First-principles data

amorphous Al$_2$O$_3$ with 7.2 OH per 100 Å² of surface, reaction O-H* + MoOCl4 → O-MoOCl3* + HCl at a full inhibitor layer of butylphosphonic acid (bound by BuPO3H2 + OH* → PC4H10O3* + H2O; 5.4 per nm²), less one molecule per cell,, lateral cell area: 1.11 nm²
functional: rev-vdW-DF2//r²SCAN+rVV10
remark: not checked against measurements; from a constrained structure, not a true saddle; one patch of a glass that a learned potential made; the reference layer relaxed to a lower form; the slab has a lower form; the true top may be higher
transition-state energy (relative to the separated reactants): 1.18 eV
activation barrier (from the adsorbed state): 2.00 eV
shift of the transition-state energy by the inhibitor (inhibited less uninhibited surface, each at its best site): 2.17 eV

bare Ru(0001), reaction Ru(EtCp)2 → C14H17Ru* + H* (by C-H scission; Ru(EtCp)2 = bis(ethylcyclopentadienyl)ruthenium) at a full inhibitor layer of isopropanol (bound by iPrOH → C3H7O* + ½ H2; 3.8 per nm²), less one molecule per cell,, 1.57 nm² cell
functional: r²SCAN+rVV10
remark: not checked against measurements; a lower path may exist; the inhibitors move aside, over an unknown barrier; the top may be a constrained point on the way into the layer
transition-state energy (relative to the separated reactants): 0.58 eV
activation barrier (from the adsorbed state): 1.49 eV
shift of the transition-state energy by the inhibitor (inhibited less uninhibited surface, each at its best site): 2.87 eV

amorphous SiO$_2$ with 4.1 OH per 100 Å² of surface, reaction O-[C4H12NSi]* + Ru(EtCp)(NC4H4) → O-Ru(NC4H4)* + [C4H12NSi]EtCp (Ru(EtCp)(NC4H4) = (ethylcyclopentadienyl)(pyrrolyl)ruthenium) at a full inhibitor layer of bis(dimethylamino)dimethylsilane (bound by SiMe2(NMe2)2 + H* → SiC4H12N* + C2H7N; 2.1 per nm²), less one molecule per cell,, lateral cell area: 1.45 nm²
functional: r²SCAN+rVV10
remark: not checked against measurements; from a constrained structure, not a true saddle; one patch of a glass that a learned potential made; the reference layer relaxed to a lower form; the slab has a lower form
transition-state energy (relative to the separated reactants): 3.88 eV
activation barrier (from the adsorbed state): 4.90 eV

bare (110) face of tungsten, reaction acetone → C3H5O* + H* (by C-H scission), lateral cell area: 1.13 nm²
functional: r²SCAN+rVV10
remark: this method missed its lab check on barriers
transition-state energy (relative to the separated reactants): -1.80 eV

amorphous Si$_3$N$_4$ with 4.3×10¹⁴ cm⁻² NH$_2$ and 4.3×10¹⁴ cm⁻² NH, reaction RuO4 → RuO4* (in which the surface's Si-N bond parts) at a full inhibitor layer of butyltrihydroxysilane (bound by Si(nBu)(OH)3 + NH2* → SiC4H11O3* + NH3; 3.4 per nm²), less one molecule per cell,, lateral cell area: 1.16 nm²
functional: rev-vdW-DF2//r²SCAN+rVV10
remark: not checked against measurements; a structure isn't fully relaxed; from a constrained structure, not a true saddle; its edge-sharing tetrahedra may be unusually reactive; one patch of a glass that a learned potential made; other bonds change too; the reference layer relaxed to a lower form; the slab has a lower form
transition-state energy (relative to the separated reactants): 3.74 eV
activation barrier (from the adsorbed state): 4.49 eV
shift of the transition-state energy by the inhibitor (inhibited less uninhibited surface, each at its best site): 3.42 eV

amorphous HfO2 with 6.7 OH per nm², reaction [C4H4N]* + Hf(NMe2)4 → NMe2* + [C4H4N]Hf(NMe2)3 (Hf(NMe2)4 = tetrakis(dimethylamido)hafnium) at a full inhibitor layer of pyrrole (bound by pyrrole + OH* → C4H4N* + H2O; 3.3 per nm²), 1.19 nm² cell
functional: rev-vdW-DF2//r²SCAN+rVV10
remark: not checked against measurements; from a constrained structure, not a true saddle; one patch of a glass that a learned potential made; the constraint may raise the top
transition-state energy (relative to the separated reactants): 0.64 eV
activation barrier (from the adsorbed state): 1.48 eV